Calculated properties

Formula  Symmetry  System  Functional  Remark  Formation energy [eV]
2H-copper gallium oxide  -  neutral Li interstitial (Li_i), 32-atom cell, from the pure elements  PBEsol+D3(BJ)  doubtful: it includes the strain energy of another functional's geometry  0.38
SiGe  Imm2, orthorhombic  neutral antisite Ge on the Si sublattice (Ge_Si), under -1.2% of biaxial strain in the (110) plane, 32-atom cell, Si-rich  MACE-MPA-0 (machine-learned potential)  -  -0.12
SnPtTe4  P2/m, monoclinic  neutral Pt interstitial (Pt_i), 24-atom cell, from the pure elements  PBEsol  -  0.43
Ti4VCrC4  C2/m, monoclinic  neutral vacancy on the Ti sublattice (v_Ti) (site 1 of 2), 30-atom cell, from the pure elements  PET-OMat-S (machine-learned potential)  -  3.93